At the optB88-vdW level, ordered PbS0.2Se0.4Te0.4 [R3m, rhombohedral] (biaxial ε∥ = -1.2%, (0001) plane) shows a mean atomic volume of 31.3 Å^3/atom.